First-principles data

Q: What does r²SCAN+SOC give for a neutral Au-on-In antisite in YAuIn [P31m] (27-atom cell)?
A: The density of states within about 0.4 eV of the Fermi level is 0.449 states/eV per atom.

Task: estimate the HSE result for Ga substituting for Sb in Sc4Ge2Sb [I-42d] (1 in 4).
Answer: density of states within about 0.4 eV of the Fermi level 0.562 states/eV per atom

Q: What does DFT-LDA give for a neutral missing copper atom (VCu) in L21 Ni$_{2}$CuSb (32-atom supercell)?
A: The density of states within about 0.4 eV of the Fermi level is 0.555 states/eV per atom.

Task: estimate the GGA-PBEsol result for Co substituting for Fe in Fe3Ge [Pm-3m] (1 in 24).
Answer: density of states within about 0.4 eV of the Fermi level 0.923 states/eV per atom, spin polarisation near the Fermi level -50.51 %, net spin moment of the cell 48.59 μB and largest spin moment on one atom 2.188 μB

Q: What does r²SCAN give for Cd substituting for Al (site 2 of 2) in TiNb2Ru6Al3 [C2/m] (1 in 6)?
A: The density of states within about 0.4 eV of the Fermi level is 0.564 states/eV per atom.

Q: What does HSE give for substitutional cobalt on the iron site (CoFe) (next to 4 Fe, 3 Ni and 5 Pt) in Fe5 Ni4 Pt4 [P$\bar{1}$] (1 out of 10)?
A: The density of states within about 0.4 eV of the Fermi level is 0.328 states/eV per atom, the spin polarisation near the Fermi level is -33.73 %, the net spin moment of the cell is 41.2 μB and the largest spin moment on one atom is 3.443 μB.

Q: What does GGA-PBEsol give for substitutional palladium on the platinum site (PdPt) in fluorite-type PtAl$_{2}$ (1 out of 8)?
A: The density of states within about 0.4 eV of the Fermi level is 0.388 states/eV per atom.

Q: What does HSE give for substitutional molybdenum on the ruthenium site (MoRu) in Co1 Ru2 Sc3 [C2/m] (1 out of 8)?
A: The density of states within about 0.4 eV of the Fermi level is 0.442 states/eV per atom.

Task: estimate the r²SCAN+D3(BJ) result for substitutional iodine on the selenium site (ISe) (site 1 of 2) in Se2 Ta1 [Cm] (1 out of 24).
Answer: density of states within about 0.4 eV of the Fermi level 0.502 states/eV per atom

Task: estimate the HSE result for substitutional platinum on the manganese site (PtMn) in Al1 Mn1 [Pm$\bar{3}$m] (with 25% platinum).
Answer: density of states within about 0.4 eV of the Fermi level 0.287 states/eV per atom, spin polarisation near the Fermi level -31.85 %, net spin moment of the cell 10.76 μB and largest spin moment on one atom 3.872 μB

Task: estimate the HSE result for a neutral missing copper atom (VCu) (6-fold site) in Cu2 O4 Zn1 [R3m] (28-atom supercell).
Answer: density of states within about 0.4 eV of the Fermi level 0.272 states/eV per atom

Task: estimate the GGA-PBEsol result for substitutional platinum on the palladium site (PtPd) (site 1 of 2) in Pd3 Rh1 [I4/mmm] (1 out of 24).
Answer: density of states within about 0.4 eV of the Fermi level 1.632 states/eV per atom, spin polarisation near the Fermi level -1.67 %, net spin moment of the cell 5.279 μB and largest spin moment on one atom 0.363 μB

Q: What does HSE give for a neutral Cu vacancy in Sc4Cu2ZnAl [R-3m] (32-atom cell)?
A: The density of states within about 0.4 eV of the Fermi level is 0.549 states/eV per atom.

Q: What does HSEsol give for a neutral missing rhodium atom (VRh) (site 1 of 2) in Bi1 Mg1 O6 Rh2 [R3] (40-atom supercell) (remark: doubtful: the average over energy may be far from the value at the Fermi level itself, and can even change the other way)?
A: The density of states within about 0.4 eV of the Fermi level is 0.106 states/eV per atom.

Task: estimate the r²SCAN+rVV10 result for ZrMo2Se6 [P-31c].
Answer: density of states within about 0.4 eV of the Fermi level 0.500 states/eV per atom

Task: estimate the HSE result for Hf1 N4 Nb1 Ta2 [P3m1].
Answer: density of states within about 0.4 eV of the Fermi level 0.177 states/eV per atom

Task: estimate the HISS result for substitutional oxygen on the sulfur site (OS) in S2 Ta1 [R$\bar{3}$m] (with 12.5% oxygen).
Answer: density of states within about 0.4 eV of the Fermi level 0.332 states/eV per atom

Task: estimate the BEEF-vdW result for Sc2 Y1 Zn1 [P4mm].
Answer: density of states within about 0.4 eV of the Fermi level 1.415 states/eV per atom

Task: estimate the rVV10 result for the neutral hydrogen interstitial ($\mathrm{H_{i}}$) in Cd1 S2 Sn1 [P4/mmm] (32-atom supercell).
Answer: density of states within about 0.4 eV of the Fermi level 0.146 states/eV per atom

Task: estimate the GGA-PBEsol result for Mo1 Ru2 Si1 [P4/mmm].
Answer: density of states within about 0.4 eV of the Fermi level 0.613 states/eV per atom

Q: What does GGA-PBEsol give for Cu1 Se3 Te4 Y8 [R$\bar{3}$m]?
A: The density of states within about 0.4 eV of the Fermi level is 0.488 states/eV per atom.

Q: What does HSE give for C2 Sc4 Se1 Sn1 [P$\bar{6}$m2]?
A: The density of states within about 0.4 eV of the Fermi level is 0.182 states/eV per atom.

Task: estimate the r²SCAN+SOC result for La3Rh2 [R-3].
Answer: density of states within about 0.4 eV of the Fermi level 0.786 states/eV per atom

Task: estimate the HSE result for Hf1 In1 Mn4 [F$\bar{4}$3m].
Answer: density of states within about 0.4 eV of the Fermi level 0.468 states/eV per atom, spin polarisation near the Fermi level -43.15 % and largest spin moment on one atom 4.130 μB

Q: What does GGA-PBEsol give for substitutional silicon on the indium site (SiIn) in C2 In1 Sn1 Y4 [P$\bar{6}$m2] (1 out of 4)?
A: The density of states within about 0.4 eV of the Fermi level is 0.523 states/eV per atom.

Task: estimate the HSE result for a neutral missing vanadium atom ($\mathrm{Va_{V}}$) (site 3 of 6) in C4 Si1 V16 [C2/m] (42-atom supercell).
Answer: density of states within about 0.4 eV of the Fermi level 0.493 states/eV per atom

Q: What does BEEF-vdW give for substitutional tantalum on the molybdenum site (TaMo) in Mo2 Si1 [I4/mcm] (1 out of 16)?
A: The density of states within about 0.4 eV of the Fermi level is 0.758 states/eV per atom.

Task: estimate the GGA-PBEsol result for a neutral nickel-on-manganese antisite (NiMn) in Al1 Mn1 Ni1 Ru1 [F$\bar{4}$3m] (32-atom supercell).
Answer: density of states within about 0.4 eV of the Fermi level 0.817 states/eV per atom, spin polarisation near the Fermi level 44.62 %, net spin moment of the cell 27.23 μB and largest spin moment on one atom 3.096 μB

Task: estimate the vdW-DF-cx result for Ge3 Ti4 W1 [C2/c].
Answer: density of states within about 0.4 eV of the Fermi level 0.779 states/eV per atom

Task: estimate the optB86b-vdW result for Ca1 Ge3 Zn4 [P4/mmm].
Answer: density of states within about 0.4 eV of the Fermi level 0.209 states/eV per atom

Task: estimate the r²SCAN+SOC result for Pb substituting for Al (next to 12 Ag) in Ag7Al3 [P-1] (1 in 9).
Answer: density of states within about 0.4 eV of the Fermi level 0.259 states/eV per atom

Task: estimate the r²SCAN+D3(BJ) result for Fe8 S4 Se1 Te3 [I4mm].
Answer: density of states within about 0.4 eV of the Fermi level 0.682 states/eV per atom and energy of mixing from Fe2SSe and Fe2STe in the P4mm structure 1.229 meV/atom